Computed values

## LaPt2Ga (Pnma), Pt-site Pd (5-fold site), on 1 of 16 sublattice sites
PBEsol results
density of states within about 0.4 eV of the Fermi level: 0.506 states/eV per atom

## Nb15In (Pm-3m), neutral Nb-site vacancy (site 4 of 4), 32-atom host supercell
HSE06 results
density of states within about 0.4 eV of the Fermi level: 0.880 states/eV per atom

## ordered Sn0.8Ge0.2Te (C2/m), neutral O in an interstitial position, 30-atom host supercell
HSE06 results
calculated widest gap near the Fermi level: 0.489 eV
calculated gap between filled and empty levels: 0.000 eV

## Rb2MoBr5I (I4mm), neutral Mo vacancy, 36-atom cell, from the pure elements
HSE06 results
remark: doubtful: it includes the strain energy of another functional's geometry
formation energy: 3.60 eV

## ZrInTe (I4/mmm), (1 0 0) surface, d_slab = 6.0 Å
r²SCAN results
calculated band gap: 0.00 eV

## Zr2Ru3NiSi2Ge (Amm2)
r²SCAN results
volume: 15.1 Å³ per atom

## SrMgGa4 (P6/mmm), (10-10) surface, d_slab = 11.8 Å
PBEsol results
work function: 4.16 eV

## Sn3PtS8 (R-3m)
LAK results
hole mass (harmonic mean over directions): 1.042 m_e

## RbCl (R3m), Cl-site S (site 2 of 2), on 1 of 14 sublattice sites
ωB97X results
remark: doubtful: differences from other cells or methods may come from unequal k-meshes, smearings or other settings
largest spin moment on one atom: 0.533 μB

## MgSc3N (P1), N-site O (site 2 of 2), on 1 of 6 sublattice sites
OFR2 results
remark: doubtful: it includes the strain energy of another functional's geometry
substitution energy: -1.90 eV

## Sb3AsSe6 (P2_1/m)
PET-OMat-S+D3(BJ) (machine-learned potential) results
lowest optical phonon at the zone centre (negative if imaginary): 18.15 cm⁻¹

## TaV2W3 (P4/mmm), (1 0 1) surface, d_slab = 11.8 Å
HSE06 results
density of states within about 0.2 eV of the Fermi level: 0.575 states/eV per atom

## mitrofanovite Pt3Te4 (R-3m), Pt-site Rh (next to 3 Pt and 3 Te), dopant: Rh, 16.7%
r²SCAN results
remark: doubtful
lattice constant c: 36.91 Å

## Ni8Sb (I4/mmm), (0 0 1) surface, d_slab = 5.4 Å
r²SCAN results
work function: 4.79 eV

## KO3I (P2_1/m)
PBEsol results
remark: doubtful
mean distance to the nearest neighbour: 2.020 Å
lattice constant c: 7.189 Å
mean distance from I to its 3 nearest neighbours: 1.826 Å

## CeY3S6 (P2_1/m)
PBEsol results
remark: doubtful: differences from other cells or methods may come from unequal k-meshes, smearings or other settings
spin polarisation near the Fermi level: 75.51 %

## SrZn2F6 (P-31m), neutral F vacancy, 27-atom cell, from the pure elements
SevenNet-l3i5 (machine-learned potential) results
formation energy: 5.15 eV

## Mn2Co4Au2N (I4/mmm)
OFR2 results
density of states within about 0.4 eV of the Fermi level: 0.673 states/eV per atom
spin polarisation near the Fermi level: -12.13 %
largest spin moment on one atom: 3.077 μB

## HfTa3Nb2N6 (P3m1)
PBEsol+DMFT results
largest lasting moment of a d shell in the paramagnet: 0.032 μB
largest instantaneous moment of a d shell: 1.569 μB

## ZnO (I4cm)
r²SCAN results
formation energy: -1.54 eV per atom
observed: ZnO (wurtzite, P63mc): formation enthalpy = -83.2 kcal/mol, or -1.8 eV/atom

## Fe2CoGe (F-43m), Ga substituting for Co, 1 in 8
rVV10 results
density of states within about 0.4 eV of the Fermi level: 0.635 states/eV per atom
spin polarisation near the Fermi level: -7.86 %
net spin moment of the cell: 39.52 μB
largest spin moment on one atom: 2.609 μB

## Hf2MoO6 (P-1), W substituting for Mo, 1 in 4
r²SCAN results
net spin moment of the cell: 8.002 μB
largest spin moment on one atom: 2.042 μB

## Ta2Mo3 (R-3m), (0001) surface, d_slab = 18.5 Å
optB86b-vdW results
density of states within about 0.2 eV of the Fermi level: 0.737 states/eV per atom

## Cs2BiCl5 (I4mm), neutral Cs-site vacancy, 32-atom simulation cell, with respect to the elemental phases
AM05 results
remark: doubtful: it includes the strain energy of another functional's geometry
formation energy: 4.74 eV

## Ge2SnTe4 (C2/m)
PBEsol results
remark: without LO-TO splitting
highest zone-center phonon: 196 cm⁻¹

## Na2Tl6TeBr7 (Imm2), close dopant pair
HSE06 results
calculated widest gap near the Fermi level: 1.135 eV
calculated gap between filled and empty levels: 1.135 eV

## BaPtGa2 (R-3m), (11-20) surface, d_slab = 6.4 Å
HSE06 results
remark: doubtful: it includes the strain energy of another functional's geometry
surface energy: 0.84 J/m²

## HgGa4Sb4Se (R3m), Ga-site Al (site 4 of 4), on 1 of 16 sublattice sites
PBEsol results
substitution energy: 0.02 eV

## CsKPtTe2 (Imm2)
LDA results
remark: doubtful
hole mass (harmonic mean over directions): 0.903 m_e

## Zn4S2SeTe (Pmm2), neutral Se on the Te site, 32-atom simulation cell, with respect to the elemental phases
PBEsol results
formation energy: -0.71 eV

## ZrVGe (I4/mmm), (0 0 1) surface, d_slab = 14.4 Å
HSE06 results
density of states within about 0.2 eV of the Fermi level: 0.358 states/eV per atom

## CaRhBi2 (P4/nmm), (1 0 0) surface, d_slab = 9.0 Å
HSE06 results
work function: 3.79 eV